Computed values

## pyrochlore Y2Ti2O7 (Fd-3m), O migration by the vacancy mechanism, charge: -2, path: the easiest that leads in all three directions
r²SCAN on a learned potential's paths results
3D migration barrier: 0.31 eV

## α-quartz silica, substitutional Al impurity at the Si site paired with a Li interstitial defect
PBE0 results
remark: some electrons of Al_Si–Li_i(-2) may be the host's own; the host may rearrange around Li_i(-1)
E_bind ((Al_{Si}-Li_{i})^-2 from Al_{Si}^-1 + Li_{i}^-1, energy released on pairing): -0.48 eV

## rhombohedral Ba2Ni2Si (R-3m)
r²SCAN+rVV10 results
vertical distance between the top and bottom atoms of a layer: 5.16 angstrom
lattice strain on going from bulk to free-standing monolayer: 0.4 %
basal spacing of the crystal: 9.22 angstrom
shortest interatomic distance between layers: 3.99 angstrom

## sapphire (alumina), substitutional F impurity at the O site paired with a vacancy on the Al sublattice
HSE06 results
remark: the host may rearrange around F_O–v_Al(+2); the host may rearrange around v_Al(+1); v_Al can rearrange into a lower defect
E_bind ((F_{O}-V_{Al})^+2 from F_{O}^+1 + V_{Al}^+1, energy released on pairing): 0.79 eV

## orthorhombic Al4SnO7 (Pmn21), substitutional Sb impurity at the Sn site
r²SCAN with HSE06 band edges results
remark: further charges may be stable
number of unpaired spins in charge state +1: 0.00
number of unpaired spins in charge state 0: 1
number of unpaired spins in charge state -1: 0.00

## TiSb2 (I4/mcm), dilute Mn solute
r2SCAN results
remark: it replaces Ti
solution energy E_sol at solute saturation: 0.74 eV
volume change ΔV: 2.3 Å³ per solute atom
solute magnetic moment: 3.9 Bohr magnetons

## tetragonal Mg2B24C (P-4n2), (001) face, top layer Mg, then 2 B and, on the other side, top layer 2 B, then 10 B
r2SCAN results
average surface formation energy: 3.22 J/m²
average tensile surface stress (τ11 + τ22)/2: 1.6 N/m

## orthorhombic CaPdAl (Pbcm), (010) face, top layer half a layer of Al, then Ca
r2SCAN results
outward shift δz of outer Al atoms with respect to mid-slab: -0.22 angstrom

## Hg2ZnTe3 (Cc), Te vacancy, site 4a at 0.14 0.08 0.38, in the growth that favours it most
r²SCAN+rVV10 with HSE06 band edges results
defect formation enthalpy with the Fermi energy at midgap: 1.46 eV

## monoclinic EuAl2Cl8 (P2/c)
r²SCAN+rVV10 results
electron affinity EEA of the free-standing monolayer: 2.22 eV
monolayer total magnetic moment: 7 μB per formula unit
vertical distance between the top and bottom atoms of a layer: 4.95 angstrom
basal spacing of the crystal: 6.68 angstrom
shortest interatomic distance between layers: 3.67 angstrom

## orthorhombic CaAg2 (Imma), (011) face, top layer Ag, then CaAg
r2SCAN results
E_surf: 0.76 J/m²

## cubic TiV3N4 (Pm-3m), (210) face, top layer TiVN2, then V2N2
r2SCAN results
WF: 3.20 eV